First-principles data

We ran r2SCAN meta-GGA on intermetallic V₄Mo₃Cr (P4/mmm) (remark: metallic, and in good metals electrons carry most of the heat) and found that its Pugh's ratio B/G is 3.04, its longitudinal speed of sound is 5.87 km s⁻¹, its transverse wave speed c_T is 2.81 km s⁻¹, its average speed of sound is 3.16 km s⁻¹, its Debye temperature θ_D is 391 K and its minimum lattice thermal conductivity κ_min is 1.1 W/(m·K).

When Sr3BiP (Pnma) is calculated with r²SCAN+rVV10, the Pugh's ratio B/G is 1.92, the longitudinal speed of sound is 3.60 km s⁻¹, the transverse wave speed c_T is 2.00 km s⁻¹, the average speed of sound is 2.22 km s⁻¹, the Debye temperature θ_D is 199 K and the minimum lattice thermal conductivity κ_min is 0.38 W/(m·K).

When intermetallic SrMgSn₃ (I4̄m2) is calculated with r2SCAN meta-GGA (remark: metallic, and in good metals electrons carry most of the heat), the Pugh's ratio B/G is 8.09, the longitudinal speed of sound is 2.96 km s⁻¹, the transverse wave speed c_T is 0.96 km s⁻¹, the average speed of sound is 1.10 km s⁻¹, the Debye temperature θ_D is 105 K and the minimum lattice thermal conductivity κ_min is 0.28 W/(m·K).

We ran r2SCAN meta-GGA on Sc6C2NS2 (C2/m) (remark: metallic, and in good metals electrons carry most of the heat) and found that its Pugh's ratio B/G is 1.37, its longitudinal speed of sound is 8.16 km s⁻¹, its transverse wave speed c_T is 4.96 km s⁻¹, its average speed of sound is 5.48 km s⁻¹, its Debye temperature θ_D is 652 K and its minimum lattice thermal conductivity κ_min is 1.6 W/(m·K).

When Rb3LaBi2S6 (C2/m) is calculated with r²SCAN+rVV10, the Pugh's ratio B/G is 1.80, the longitudinal speed of sound is 3.98 km s⁻¹, the transverse wave speed c_T is 2.25 km s⁻¹, the average speed of sound is 2.50 km s⁻¹, the Debye temperature θ_D is 242 K and the minimum lattice thermal conductivity κ_min is 0.50 W/(m·K).

When intermetallic Mg₈IrGa₂ (C2/m) is calculated with r2SCAN meta-GGA (remark: metallic, and in good metals electrons carry most of the heat), the Pugh's ratio B/G is 1.71, the longitudinal speed of sound is 4.81 km s⁻¹, the transverse wave speed c_T is 2.76 km s⁻¹, the average speed of sound is 3.06 km s⁻¹, the Debye temperature θ_D is 340 K and the minimum lattice thermal conductivity κ_min is 0.80 W/(m·K).

We ran r2SCAN meta-GGA on intermetallic La₂Ag₄ZnAl₃ (P4̄m2) (remark: metallic, and in good metals electrons carry most of the heat) and found that its Pugh's ratio B/G is 3.43, its longitudinal speed of sound is 4.09 km s⁻¹, its transverse wave speed c_T is 1.88 km s⁻¹, its average speed of sound is 2.11 km s⁻¹, its Debye temperature θ_D is 227 K and its minimum lattice thermal conductivity κ_min is 0.57 W/(m·K).

When garnet-type Mn₃Fe₂Ge₃O₁₂ is calculated with r²SCAN+U, the Pugh's ratio B/G is 2.49, the longitudinal speed of sound is 6.58 km s⁻¹, the transverse wave speed c_T is 3.36 km s⁻¹, the average speed of sound is 3.77 km s⁻¹, the Debye temperature θ_D is 503 K and the minimum lattice thermal conductivity κ_min is 1.5 W/(m·K).

When post-perovskite NaIrO₃ is calculated with r2SCAN meta-GGA (remark: metallic, and in good metals electrons carry most of the heat), the Pugh's ratio B/G is 1.96, the longitudinal speed of sound is 4.90 km s⁻¹, the transverse wave speed c_T is 2.70 km s⁻¹, the average speed of sound is 3.01 km s⁻¹, the Debye temperature θ_D is 401 K and the minimum lattice thermal conductivity κ_min is 1.1 W/(m·K).

We ran r2SCAN meta-GGA on Mg6CrS8 (Fm-3m) (remark: metallic, and in good metals electrons carry most of the heat) and found that its Pugh's ratio B/G is 2.80, its longitudinal speed of sound is 6.18 km s⁻¹, its transverse wave speed c_T is 3.04 km s⁻¹, its average speed of sound is 3.41 km s⁻¹, its Debye temperature θ_D is 385 K and its minimum lattice thermal conductivity κ_min is 0.98 W/(m·K).

When intermetallic MgNbRuAl (F4̄3m) is calculated with r2SCAN meta-GGA, the Pugh's ratio B/G is 2.20, the longitudinal speed of sound is 6.33 km s⁻¹, the transverse wave speed c_T is 3.37 km s⁻¹, the average speed of sound is 3.77 km s⁻¹, the Debye temperature θ_D is 450 K and the minimum lattice thermal conductivity κ_min is 1.2 W/(m·K).

When UBe13 (Fm-3c) is calculated with r2SCAN meta-GGA (remark: metallic, and in good metals electrons carry most of the heat), the Pugh's ratio B/G is 0.85, the longitudinal speed of sound is 8.18 km s⁻¹, the transverse wave speed c_T is 5.54 km s⁻¹, the average speed of sound is 6.05 km s⁻¹, the Debye temperature θ_D is 849 K and the minimum lattice thermal conductivity κ_min is 2.4 W/(m·K).

We ran r2SCAN meta-GGA on La₂YNi₂B₂N₃ (I4/mmm) (remark: metallic, and in good metals electrons carry most of the heat) and found that its Pugh's ratio B/G is 2.25, its longitudinal speed of sound is 6.09 km s⁻¹, its transverse wave speed c_T is 3.22 km s⁻¹, its average speed of sound is 3.60 km s⁻¹, its Debye temperature θ_D is 452 K and its minimum lattice thermal conductivity κ_min is 1.2 W/(m·K).

When intermetallic Ca₂MgAg₃ (P6₃/mmc) is calculated with r2SCAN meta-GGA (remark: metallic, and in good metals electrons carry most of the heat), the Pugh's ratio B/G is 2.46, the longitudinal speed of sound is 3.87 km s⁻¹, the transverse wave speed c_T is 1.99 km s⁻¹, the average speed of sound is 2.23 km s⁻¹, the Debye temperature θ_D is 234 K and the minimum lattice thermal conductivity κ_min is 0.54 W/(m·K).

We ran r²SCAN+rVV10 on La3Se2S (P-3m1) (remark: metallic, and in good metals electrons carry most of the heat) and found that its Pugh's ratio B/G is 2.15, its longitudinal speed of sound is 4.56 km s⁻¹, its transverse wave speed c_T is 2.44 km s⁻¹, its average speed of sound is 2.73 km s⁻¹, its Debye temperature θ_D is 271 K and its minimum lattice thermal conductivity κ_min is 0.58 W/(m·K).

We ran r2SCAN meta-GGA on ScMn2SiC (Cmcm) (remark: metallic, and in good metals electrons carry most of the heat) and found that its Pugh's ratio B/G is 1.81, its longitudinal speed of sound is 7.30 km s⁻¹, its transverse wave speed c_T is 4.12 km s⁻¹, its average speed of sound is 4.58 km s⁻¹, its Debye temperature θ_D is 584 K and its minimum lattice thermal conductivity κ_min is 1.6 W/(m·K).

We ran r²SCAN+U on cobalt fluoride (Co₂F₅) (Cc) and found that its Pugh's ratio B/G is 2.05, its longitudinal speed of sound is 4.82 km s⁻¹, its transverse wave speed c_T is 2.62 km s⁻¹, its average speed of sound is 2.92 km s⁻¹, its Debye temperature θ_D is 384 K and its minimum lattice thermal conductivity κ_min is 1.1 W/(m·K).

When intermetallic Pd₂PtCu₆ (C2/m) is calculated with r2SCAN meta-GGA (remark: metallic, and in good metals electrons carry most of the heat), the Pugh's ratio B/G is 3.43, the longitudinal speed of sound is 4.66 km s⁻¹, the transverse wave speed c_T is 2.14 km s⁻¹, the average speed of sound is 2.41 km s⁻¹, the Debye temperature θ_D is 307 K and the minimum lattice thermal conductivity κ_min is 0.91 W/(m·K).

When intermetallic Sr₂MgPt₃Zn₄ (P4̄m2) is calculated with r2SCAN meta-GGA (remark: metallic, and in good metals electrons carry most of the heat), the Pugh's ratio B/G is 3.42, the longitudinal speed of sound is 3.61 km s⁻¹, the transverse wave speed c_T is 1.66 km s⁻¹, the average speed of sound is 1.87 km s⁻¹, the Debye temperature θ_D is 205 K and the minimum lattice thermal conductivity κ_min is 0.52 W/(m·K).

We ran r2SCAN meta-GGA on titanium niobium germanide (TiNb₂Ge) (Cmcm) (remark: metallic, and in good metals electrons carry most of the heat) and found that its Pugh's ratio B/G is 2.59, its longitudinal speed of sound is 5.66 km s⁻¹, its transverse wave speed c_T is 2.86 km s⁻¹, its average speed of sound is 3.21 km s⁻¹, its Debye temperature θ_D is 369 K and its minimum lattice thermal conductivity κ_min is 0.95 W/(m·K).

We ran r2SCAN meta-GGA on intermetallic Nb₂Zn₃Ga₃ (Pmmm) (remark: metallic, and in good metals electrons carry most of the heat) and found that its Pugh's ratio B/G is 1.71, its longitudinal speed of sound is 5.50 km s⁻¹, its transverse wave speed c_T is 3.15 km s⁻¹, its average speed of sound is 3.50 km s⁻¹, its Debye temperature θ_D is 421 K and its minimum lattice thermal conductivity κ_min is 1.1 W/(m·K).

We ran r2SCAN meta-GGA on cobalt manganese nitride (CoMn₂N₂) (I4/mmm) (remark: metallic, and in good metals electrons carry most of the heat) and found that its Pugh's ratio B/G is 1.42, its longitudinal speed of sound is 6.55 km s⁻¹, its transverse wave speed c_T is 3.95 km s⁻¹, its average speed of sound is 4.36 km s⁻¹, its Debye temperature θ_D is 603 K and its minimum lattice thermal conductivity κ_min is 1.7 W/(m·K).

When KAl(SeO₄)₂ (P3̄) is calculated with r2SCAN meta-GGA, the Pugh's ratio B/G is 1.08, the longitudinal speed of sound is 4.26 km s⁻¹, the transverse wave speed c_T is 2.74 km s⁻¹, the average speed of sound is 3.01 km s⁻¹, the Debye temperature θ_D is 371 K and the minimum lattice thermal conductivity κ_min is 0.93 W/(m·K).

When La2Mg6Si3 (P-62m) is calculated with r2SCAN meta-GGA (remark: metallic, and in good metals electrons carry most of the heat), the Pugh's ratio B/G is 1.31, the longitudinal speed of sound is 5.91 km s⁻¹, the transverse wave speed c_T is 3.64 km s⁻¹, the average speed of sound is 4.01 km s⁻¹, the Debye temperature θ_D is 419 K and the minimum lattice thermal conductivity κ_min is 0.90 W/(m·K).